DFT results

compound; symmetry; system; functional; remark; result
sodium copper tin chloride Na2CuSnCl6; R3, No. 146; at a pressure of 0.5 GPa; HSE06; -; average DOS within approximately ±0.2 eV of the Fermi level 0.176 states/eV per atom
La2PdMgSb2O2; P-4m2; -; HSE06; -; average DOS within approximately ±0.2 eV of the Fermi level 0.187 states/eV per atom
Co3Ga2In2 intermetallic; R-3m, No. 166; (10-10) in-plane biaxial strain of +1.5%; r2SCAN; -; "average DOS within approximately ±0.2 eV of the Fermi level 0.861 states/eV per atom; energy difference ΔE with respect to the unstrained lattice 4.614 meV atom⁻¹; average in-plane stress (tensile positive) 3.469 GPa"
Hf3RuC2N2; R-3m, No. 166; -; r2SCAN; doubtful: the k-mesh, or the interpolation on it, may be too coarse; average DOS within approximately ±0.2 eV of the Fermi level 0.305 states/eV per atom
scandium tin antimonide Sc2SnSb; Cmcm, No. 63; -; PBEsol; -; "average DOS within approximately ±0.2 eV of the Fermi level 0.386 states/eV per atom; G_VRH 35.16 GPa; Hill-averaged Young's modulus 90.90 GPa; ν_VRH 0.293; polycrystalline longitudinal elastic wave velocity vl 4.561 km s⁻¹; transverse elastic wave velocity in the polycrystal 2.469 km s⁻¹"
CdY2Cu2 intermetallic; P4/mbm, No. 127; lattice parameters set to MgY2Cu2 values; HSE06; -; average DOS within approximately ±0.2 eV of the Fermi level 0.789 states/eV per atom
niobium indium nitride Nb3InN; Cmcm, No. 63; -; AM05; -; average DOS within approximately ±0.2 eV of the Fermi level 0.695 states/eV per atom
Al4Se3S2; C2/m, No. 12; lattice parameters set to In4Se3S2 values; TM; -; average DOS within approximately ±0.2 eV of the Fermi level 0.286 states/eV per atom
FeIrPtGa intermetallic; F-43m, No. 216; -; HSE12s; -; "average DOS within approximately ±0.2 eV of the Fermi level 0.601 states/eV per atom; electron spin polarization in an energy window around EF -53.82 %; largest on-site spin moment 3.827 μB"
ScPtAlGe; Cmcm; -; PBEsol; -; average DOS within approximately ±0.2 eV of the Fermi level 0.353 states/eV per atom
hafnium selenide Hf5Se4; I4/m, No. 87; -; optB88-vdW; -; average DOS within approximately ±0.2 eV of the Fermi level 0.486 states/eV per atom
AuCu2Al; P4/mmm; -; r²SCAN+rVV10; -; "average DOS within approximately ±0.2 eV of the Fermi level 0.286 states/eV per atom; Fermi-surface average of vF 11.39 10⁵ m/s"
barium praseodymium ruthenium oxide Ba2PrRuO6; P4/mmm, No. 123; +1.5% uniaxial deformation along [100]; HLE17; doubtful; "average DOS within approximately ±0.2 eV of the Fermi level 0.378 states/eV per atom; electron spin polarization in an energy window around EF 24.02 %"
cadmium tin sulfide CdSnS; P3m1, No. 156; (0001) in-plane biaxial strain of +2.4%; HSE12s; -; "average DOS within approximately ±0.2 eV of the Fermi level 0.278 states/eV per atom; Fermi-surface average of vF 7.045 10⁵ m/s"
MoCo3SiGe3; P1; at 7.5 GPa; PBEsol; -; average DOS within approximately ±0.2 eV of the Fermi level 0.801 states/eV per atom
NbWGe2Si2; C2/m, No. 12; (001) in-plane biaxial strain of -0.8%; revTPSS; -; average DOS within approximately ±0.2 eV of the Fermi level 0.265 states/eV per atom
Nb3Ru intermetallic; P4/mmm, No. 123; -; LDA; -; "average DOS within approximately ±0.2 eV of the Fermi level 0.568 states/eV per atom; Fermi-surface average of vF 5.347 10⁵ m/s"
Fe2Ni intermetallic; P-3m1, No. 164; (11-20) in-plane biaxial strain of -3%; PBEsol; -; "average DOS within approximately ±0.2 eV of the Fermi level 1.392 states/eV per atom; Fermi-surface average of vF 2.575 10⁵ m/s; largest on-site spin moment 2.190 μB; average in-plane stress (tensile positive) -12.19 GPa"
MgTaBi; P4/nmm; on the lattice of MgHfBi; LDA; -; average DOS within approximately ±0.2 eV of the Fermi level 0.814 states/eV per atom
Hf2Te; Cmcm; -; PBEsol; -; average DOS within approximately ±0.2 eV of the Fermi level 0.636 states/eV per atom
CaHgGa6 intermetallic; P4/mmm, No. 123; at a pressure of 5 GPa; LDA (VWN); -; average DOS within approximately ±0.2 eV of the Fermi level 0.258 states/eV per atom
tin selenide Sn3Se4; C2/m, No. 12; under biaxial strain of -3% in the (001) plane, other dimensions fixed; PBEsol; -; "average DOS within approximately ±0.2 eV of the Fermi level 0.345 states/eV per atom; energy difference ΔE with respect to the unstrained lattice 16.36 meV atom⁻¹; average in-plane stress (tensile positive) -3.383 GPa"
Sr2In intermetallic; P-62m, No. 189; -; PBEsol; doubtful; average DOS within approximately ±0.2 eV of the Fermi level 0.920 states/eV per atom
Pt3Ni3GeSi2; I-4m2, No. 119; at a pressure of 6 GPa; MS2; -; average DOS within approximately ±0.2 eV of the Fermi level 0.302 states/eV per atom
niobium tantalum vanadium nitride Nb3TaVN5; Cm, No. 8; -; PBEsol; doubtful: the average over energy may be far from the value at the Fermi level itself, and can even change the other way; average DOS within approximately ±0.2 eV of the Fermi level 0.143 states/eV per atom
Rh5Al3 intermetallic; Cmmm, No. 65; (001) in-plane biaxial strain of +1%; LDA; -; average DOS within approximately ±0.2 eV of the Fermi level 0.665 states/eV per atom
Sc5Pt4Sn; P4/mmm; -; LDA (VWN); -; average DOS within approximately ±0.2 eV of the Fermi level 0.666 states/eV per atom
ErTi2Ga4 intermetallic; I4/mmm, No. 139; (001) in-plane biaxial strain of +1.5%; PBEsol; doubtful; "average DOS within approximately ±0.2 eV of the Fermi level 2.093 states/eV per atom; electron spin polarization in an energy window around EF -60.25 %; energy difference ΔE with respect to the unstrained lattice 29.24 meV atom⁻¹"
CuGaF4; P-43m; at 4 GPa; WC; -; average DOS within approximately ±0.2 eV of the Fermi level 1.317 states/eV per atom
MnPSe4; C2/m; -; rev-vdW-DF2; -; "average DOS within approximately ±0.2 eV of the Fermi level 0.267 states/eV per atom; electron spin polarization in an energy window around EF -24.55 %; largest on-site spin moment 2.440 μB"
Pd3Zn intermetallic; Cmmm, No. 65; -; LDA; -; "average DOS within approximately ±0.2 eV of the Fermi level 0.841 states/eV per atom; Fermi-surface average of vF 3.871 10⁵ m/s"
vanadium niobium aluminum nitride V3NbAl2N2; P3m1, No. 156; under biaxial strain of +3% in the (11-20) plane, other dimensions fixed; r2SCAN; -; "average DOS within approximately ±0.2 eV of the Fermi level 0.629 states/eV per atom; average in-plane stress (tensile positive) 12.46 GPa"